DFT results

Task: estimate the DFT-r2SCAN result for Mg9Al2P8 [Cc, monoclinic].
Answer: magnetization M 0.00 μ_B/atom

Q: What does DFT-r2SCAN give for Ti2IrAu2 [I4/mmm, tetragonal]?
A: The magnetization M is 0.00 μ_B/atom.